[PBEsol] YRh3C [Pm-3m], neutral vacant C site, simulation box of 40 atoms: average outward relaxation of the first-neighbor shell around the defect = 0.014 Å, maximum host-atom displacement = 0.061 Å
[r²SCAN] In4Ga2P3As3 [P1], neutral As on the P site (site 3 of 3), simulation box of 24 atoms: average outward relaxation of the first-neighbor shell around the defect = 0.053 Å, maximum host-atom displacement = 0.060 Å
[PBE] Al5PAs2Sb2 [Cm], neutral As-on-Al antisite (next to 3 As and 1 Sb), 30-atom cell: average outward relaxation of the first-neighbor shell around the defect = 0.134 Å, maximum host-atom displacement = 0.155 Å
[PBE+D3(BJ)] Pt3S2Se4 [P-3m1], neutral S on the Se site (site 2 of 2), simulation box of 36 atoms: average outward relaxation of the first-neighbor shell around the defect = -0.032 Å, maximum host-atom displacement = 0.075 Å
[PBE+D3(BJ)] SnPtS2Se2 [P3m1], neutral Sn on the Pt site, simulation box of 24 atoms: average outward relaxation of the first-neighbor shell around the defect = 0.170 Å, maximum host-atom displacement = 0.182 Å
[LDA] BaAl4 [I4/mmm], neutral vacant Al site (5-fold site), biaxial ε_∥ = +1.5% on (001), 25 atoms/cell: average outward relaxation of the first-neighbor shell around the defect = -0.165 Å, maximum host-atom displacement = 0.170 Å
[PBEsol] Sn3N4 [P31c], neutral Sn vacancy (site 1 of 2), 28-atom cell: average outward relaxation of the first-neighbor shell around the defect = 0.099 Å, maximum host-atom displacement = 0.541 Å
[PBEsol] CaMnSi [P4/nmm], neutral Mn on the Si site, simulation box of 24 atoms (remark: doubtful): average outward relaxation of the first-neighbor shell around the defect = -0.019 Å, maximum host-atom displacement = 0.038 Å